| Compound | Case | Method | Remark | Distance from the attacked Ge to the leaving O [Å] | Distance from the attacked Ge to the molecule's F [Å] | Distance from the molecule's F to the transferred H [Å] | Distance from the leaving O to the transferred H [Å] |
|---|---|---|---|---|---|---|---|
| GeO$_{2}$ (amorphous) | reaction Ge-O + HF → Ge-F + H-O of one molecule with one Ge-O bond, at the saddle point, for one site chosen for a low-lying TS (bond length 1.73 Å, attacked Ge neighbors: 4 O, leaving O neighbors: 2 Ge, Ge–O–Ge angle: 130°) | r²SCAN+rVV10 | a learned potential made the glass; other bonds change too; the attacked bond doesn't fully break | 1.81 | 2.70 | 1.28 | 1.11 |